Computed values

Calculations on InAl4Sb3As2 (space group I-4m2, #119) with DFT (LDA) yield a compression modulus of 60 GPa.

With MACE-MPA-0 (machine-learned potential), we obtain for CdZn6O7 (space group R3m) a compression modulus of 119 GPa.

Calculations on MoMn5 (space group C2/m, #12) with DFT-PBEsol yield a compression modulus of 257 GPa.

Calculations on WMoRu4Ir2 (space group Amm2, #38) with PET-OMAD-S (machine-learned potential) yield a compression modulus of 318 GPa.

With PET-OMat-S (machine-learned potential), we obtain for Sc6NiPd2Zn3 (space group Cmmm, #65) a compression modulus of 86 GPa.

With PET-OMat-S (machine-learned potential), we obtain for V4SiTe8 (space group F-43m) a compression modulus of 37 GPa.

With MACE-MPA-0+D3(BJ) (machine-learned potential), we obtain for K4Sr4AsPBi2 (space group I4mm, #107) a compression modulus of 19 GPa.

With DFT-PBEsol, we obtain for Ta3Ga (space group Pm-3n, #223) a compression modulus of 194 GPa.

With DFT-PBEsol, we obtain for Be3Mg2CdSe6 (space group C2, #5) a compression modulus of 62 GPa.

As measured, TiC (Fm-3m) has a bulk modulus of 242 GPa (NaCl structure, from elastic constants). Calculations on rock salt titanium(IV) carbide (space group Fm-3m, #225) with DFT (r2SCAN) yield a compression modulus of 262 GPa.

With PET-OMAD-S (machine-learned potential), we obtain for SrCuAs (space group P6_3/mmc, #194) a compression modulus of 60 GPa.

Calculations on Sr2NiP (space group Amm2, #38) with SevenNet-0 (machine-learned potential) yield a compression modulus of 36 GPa.